Computed values

Within DFT (r2SCAN), interstitial N in C [Fd-3m] (charge -1, C2v symmetry, atom: the defect's N, with 3 C as neighbours) is found to have an Einstein frequency along the stiffest axis (all other atoms fixed) of 1398 cm^-1, a middle principal Einstein frequency of the atom with the rest of the lattice held fixed of 1198 cm^-1 and a single-atom vibrational frequency in the softest direction with all other atoms frozen of 484 cm^-1.
Co on Si's site at the Lomer edge dislocation in Si [Fd-3m] (Burgers vector 1/2⟨110⟩, line along ⟨110⟩, glide plane (001), core structure: 5/7 ring, one defect per 15.4 Å of line) was studied in DFT (r2SCAN) (remark: the crystal between the cell's cores is strongly sheared), where its shortest interatomic distance to Co at the core in charge state 0 equals 2.16 Å, its Loewdin partial charge of the cobalt atom at the dislocation core, for overall defect charge 0 equals 0.50 e, its Hirshfeld μ(Co), core site, charge state 0 equals 0.89 μ_B, its distance r from the core center, most stable site, charge state 0 equals 5.6 Å and its excess Voronoi volume of its most stable site in the clean dislocation core, for charge state 0 equals -0.7 %.
Fe incorporated on the In sublattice in ordered In0.5Al0.5P [P-4m2] was studied in DD-RSH-CAM (remark: this method missed its lab check), where its most positive thermodynamically stable charge state equals 0.00 e and its minimum stable charge state equals -1 e.
Within hybrid DFT (HSE06), interstitial Si near the interface of HfO2/SiO2 on Si(001) (0.4 Å into the amorphous SiO2 from interface 2, the first interface of SiO2 with HfO2, bonded to 3 O + 1 Si at charge +2, bonded to 3 O + 1 Si at charge 0) (remark: one site in one model; one charge is only metastable; includes a wider rearrangement of the stack; not converged with the cell's size; this method missed its lab check) is found to have a (+2/0) charge transition level above the Si VBM of 1.49 eV, a distance of the (+2/0) trap level below EC of Si of -0.36 eV, an ε(+2/0) − E_VBM, a-SiO2 of 5.02 eV, an E_CBM(a-SiO2) − ε(+2/0) of 2.45 eV, an ε(+2/0) − E_VBM, a-HfO2 of 4.69 eV and an E_CBM(a-HfO2) − ε(+2/0) of 0.87 eV.
Within RPBE//rev-vdW-DF2, the reaction RuO(CH2CHCHCH2)* → Ru(CH2CHCHCH2)* + O* on Ru(10-15) precovered with 8.9 O per nm² (1.35 nm² cell) (remark: this method puts whole depositions too far uphill; the layer rearranges into a higher form than its reference, and a lower one may exist; the search may have missed a lower arrangement of the layer) is found to have a reaction energy with each species adsorbed separately of -0.35 eV.
the reaction Ir(CH2CHCHCH2)(Cp)* + O* → Ir(CH2CHCHCH2)* + cyclo[CH(O)CHCHCHCH]* on Ir(211) was studied in optB88-vdW//rev-vdW-DF2 (remark: the same calculation in rev-vdW-DF2 missed its lab check; the path may rise further; a lower minimum lies just before the saddle; only an estimate, as no saddle converged), where its activation barrier from reactants adsorbed at infinite separation equals 2.26 eV.
Within r²SCAN ΔSCF, a Zn atom (neighbours O at 1.90, 1.96 and 1.97 Å; H at 1.70 Å; nearest metal Zn at 2.66 Å; 1.7 Å from the defect) at an O vacancy with one H 2.3 Å away (charge -1; as H on metal; the missing O was bonded to 2 In and 1 Zn; the metals nearest to the vacant site are In at 1.6 Å, In at 1.8 Å, Zn at 2.3 Å, Zn at 2.8 Å and Zn at 3.3 Å) in amorphous In-Ga-Zn oxide (In:Ga:Zn = 2:1:2) (remark: not checked against measurements; a learned potential made the glass; metals trap two of the electrons, and in HSE06 such forms are almost never as stable as charge +1; without the cell's charged background, about 0.2 eV higher per unit of positive charge) is found to have a Zn 2p core-level binding energy shift relative to the Zn average in the defect-free film of -0.04 eV.
Within DFT (r2SCAN), Zn incorporated on the Y sublattice in bixbyite yttria (Y site surrounded by 6 O atoms averaging 2.28 Å away, m_tot(q = -2) = 1 μB, m_tot(q = -3) = 0 μB) (remark: it has rearranged away from the named sites; one charge is never the lowest (negative U); the host also self-traps holes; such values missed their lab check) is found to have an emission linewidth at 0 K for hole capture by the -3 charge state of 0.51 eV.
Within DD-r²SCAN, the H interstitial complexed with P incorporated on the Si sublattice in α-quartz silicon dioxide (N↑ − N↓ equivalent to 0 μB at q = 0 and 1 μB at q = -1) (remark: one charge is never the lowest (negative U); one vibration describes it poorly; from an extrapolated curve; such values missed their lab check) is found to have a Huang–Rhys factor in charge state -1, starting from the geometry of charge state 0 of 110.
C on Si's site next to a vacancy of Si in 4H-SiC [P63mc] (on the hexagonal site of Si and the quasi-cubic site of Si, net spin 3 μB at charge -1 and 2 μB at charge -2) was studied in DFT (r2SCAN) (remark: the spin is unsure), where its ΔQ (-1/-2) equals 0.62 amu^½ Å and its largest shift in atomic position between the relaxed -1 and -2 charge states equals 0.05 Å.
Within r²SCAN+rVV10 on r²SCAN geometries, one impact of a neutral 5 eV F atom on clean TiN(100) surface (incident along the normal, aimed at a point 0.1 Å from the highest Ti atom, on a line that passes 0.10 Å from Ti 0.2 Å below the top and 0.10 Å from N 2.2 Å below the top, slab at 0 K, at the moment of the greatest force on the projectile) (remark: not checked against measurements; one trajectory, not a mean) is found to have a PE vs. resting slab + distant projectile of 3.77 eV.
Within r²SCAN+rVV10, titanium-doped o-Hf0.25Zr0.75O2 (Pbcn), dopant content 3.12% of cation sites (cell and ions relaxed to zero stress, single Zr24Hf7TiO64 SQS cell) (remark: not checked against measurements) is found to have a calculated electronic band gap (counting any defect levels) of 3.98 eV.
Within HSE06 on r²SCAN geometries, a Zn atom (bonded to 4 O at 1.91 to 2.10 Å) in amorphous indium gallium zinc oxide with an atomic ratio of In:Ga:Zn = 10:1:1 (defect-free, melt-quenched sample 7) (remark: such values missed their lab check; a learned potential made the glass) is found to have a ⁶⁷Zn quadrupole coupling constant (C_Q) of 26.4 MHz.
Within hybrid DFT (HSE06), Cr incorporated on the As sublattice in monoclinic arsenic selenide (at the 4e position coordinated by 3 Se atoms, mean bond length 2.42 Å, using elemental reservoirs) (remark: a hybrid suits this metal reservoir poorly; not checked against measurements) is found to have a defect formation energy E^f for a mid-gap Fermi level of -0.62 eV, a thermodynamically stable charge state at EF = E_VBM + Eg/2 of 0.00 e, a defect formation energy ΔHD,q (q = +1, EF = EV) of -0.67 eV, a defect formation energy ΔHD,q (q = 0, EF = EV) of -0.62 eV and a defect formation energy ΔHD,q (q = -1, EF = EV) of 0.63 eV.
The reaction Ga-O + CH3OH → Ga-OCH3 + H-O of one molecule with one Ga-O bond in InGaZnO4 (amorphous) (at one 1.84 Å bond picked for a low product, with the attacked Ga bonded to 4 O, and the leaving O to 2 Ga and 1 Zn at angles of 111° and 123° to the bond, with the molecule beside it, before it reacts) was studied in r²SCAN+rVV10 (remark: a learned potential made the glass; other bonds change too), where its Bader charge on the attacked Ga atom equals 1.88 e, its AIM charge on the departing oxygen atom equals -1.30 e, its partial charge (Bader) on the molecule's O equals -1.22 e and its partial charge (Bader) on the transferred H equals 0.64 e.
Within HSE06 on r²SCAN geometries, an O atom (bonded to 2 In and 2 Zn; to 1 In and 2 Zn without the defect; 3.24 Å from the defect) at an O vacancy (charge +2; the missing O was bonded to 3 In and 1 Zn; nearest metals In at 2.1 Å, In at 2.4 Å, In at 2.7 Å, Zn at 2.8 Å and Zn at 3.4 Å) in amorphous indium gallium zinc oxide with an atomic ratio of In:Ga:Zn = 2:1:3 (remark: such values missed their lab check; a learned potential made the glass; includes a lasting rearrangement of the glass) is found to have a C_Q (e²qQ/h) of ¹⁷O of 1.90 MHz.